DFT results

MoW2TaS8 [Pmm2], phosphorus substituting for sulfur (next to 2 Ta and 1 W), substituted fraction x = 1/16; PBE+D3(BJ); density of states within about 0.4 eV of the Fermi level 0.278 states/eV per atom
Ga5AlNP2As3 [Cm]; r2SCAN; mean distance from Ga to its nearest neighbour 2.211 Å; mean distance from Al to its nearest neighbour 2.102 Å
Ruddlesden–Popper CdCs2Cl4; PBE+D3(BJ); shear modulus (Hill average) 8.21 GPa; Young's modulus (Hill average) 21.94 GPa; elastic constant C11 43.82 GPa; elastic constant C12 8.87 GPa; elastic constant C13 13.61 GPa; elastic constant C33 42.37 GPa
HfSc2BaO6 [Pmc2_1]; PBEsol; volume 12.5 Å³ per atom
Ga3InCu4O8 [P2/m]; LDA; calculated widest gap near the Fermi level 0.595 eV; calculated gap between filled and empty levels 0.595 eV
In2AlP2As [P3m1]; LDA; mean electron mass 0.06 electron masses
hexagonal GdCl3; MACE-MPA-0 (machine-learned potential); energy of formation -2.40 eV per atom [experiment: formation enthalpy = -1008 kJ/mol, or -2.6118 eV/atom (298 K)]
Cd2AsI [P3m1]; PET-OMAD-S+D3(BJ) (machine-learned potential); shear modulus (Hill average) 8.53 GPa; Young's modulus (Hill average) 23.50 GPa; elastic constant C11 69.82 GPa; elastic constant C12 42.09 GPa; elastic constant C13 9.78 GPa; elastic constant C33 44.55 GPa
W2ZnMgO8 [P2], chlorine substituting for oxygen (site 4 of 4), substituted fraction x = 1/16; PBEsol0; calculated gap between filled and empty levels 2.608 eV; net spin moment of the cell 1 μB; largest spin moment on one atom 0.355 μB
Mg2GeSiN4 [Pc], O substituting for N (site 4 of 4), 1 in 16; r2SCAN; lattice constant a 5.116 Å; lattice constant b 6.559 Å; lattice constant c 5.377 Å; mean distance from the doped site to its 4 nearest neighbours 2.005 Å; change in volume per atom 1.203 %
FeB-type NiY [Pnma], (010) face, 8.1 Å thick; PBEsol; surface energy 1.44 J/m²
Sn2CGe [P3m1], (11-20) face, 3.9 Å thick; PBE; surface energy 0.36 J/m²
Sn2SSe [Pmc2_1], 2D form, 4-layer slab; rev-vdW-DF2; calculated smallest direct gap 0.871 eV
AsPS3 [P21/c], sheet, 1 layer; HSE06@PBE; ionization potential 6.39 eV
GaScO3 [Pnma]; MACE-MPA-0 (machine-learned potential); volume 10.4 Å³ per atom
GaInAl2TeSe3, tin substituting for aluminum (next to 1 Ga and 3 Se) in a sheet, substituted fraction x = 1/8; PBEsol+D3(BJ); calculated widest gap near the Fermi level 1.363 eV; calculated gap between filled and empty levels 0.000 eV
CdCaC2O6 [R-3]; PBEsol; energy of formation -1.89 eV per atom
Cu3Al2, (001) film, about 8 Å thick ({210} on the underlying cubic axes), with In for the outermost Al; PBE; work function 4.18 eV
SnGeSb2Te5 [Cm], chlorine substituting for tellurium (site 2 of 5), substituted fraction x = 1/20; r2SCAN; substitution energy -1.04 eV
Fe2SeTe [Pmmn], (100) face, 3.9 Å thick; PBEsol (remark: doubtful); density of states within about 0.2 eV of the Fermi level 1.088 states/eV per atom
NiCoHfSi2 [I-4m2], (100) face, 3.7 Å thick; RPBE; work function 4.09 eV
GaIn2As3 [Imm2], (100) face, 6.3 Å thick; PBEsol; mean distance to the nearest neighbour 2.517 Å; distance between the film's outermost nuclei 4.762 Å; shortest distance between two atoms 2.425 Å
AlInSc2O6 [R3], lead substituting for aluminum, substituted fraction x = 1/4; r2SCAN+rVV10; calculated widest gap near the Fermi level 1.842 eV; calculated gap between filled and empty levels 0.413 eV
Li4OI2 [I4/mmm], sheet, 1 layer; HSE06@PBE; electron affinity 1.22 eV
Zn5S3Se2 [Cm], neutral selenium on the sulfur site (site 2 of 3), 30-atom supercell; PBE+D3; calculated widest gap near the Fermi level 1.565 eV; calculated gap between filled and empty levels 1.565 eV
pyrite-type PtSb2, (111) face, 7.5 Å thick; r2SCAN (remark: doubtful: the cell's symmetry or starting geometry may have kept it from a lower structure); work function 4.65 eV
Al2RhRu [P4/mmm]; revTPSS; volume 13.2 Å³ per atom
CdGeI4 [Pm]; PET-MAD-S 1.6 (machine-learned potential) (remark: doubtful: it includes the strain energy of another functional's geometry); energy of formation -0.67 eV per atom
α-quartz SiO2, (0001) face, 7.4 Å thick; PBEsol+D3(BJ); ionization potential 8.45 eV [experiment: SiO2 (amorphous): ionisation energy = 9.4 eV]
Au5Ag9 [P3m1]; PW91 (remark: doubtful); density of states within about 0.4 eV of the Fermi level 0.279 states/eV per atom
rock-salt LiCl [Fm-3m], (001) surface, 7.7 Å film; PBE+D3; calculated smallest direct gap 6.392 eV [experiment: bulk LiCl (NaCl structure, Fm-3m): band gap = 9.4 eV]
InS [P6_3/mmc], 2D form, 2-layer slab; PBE0@PBE; ionization potential 6.92 eV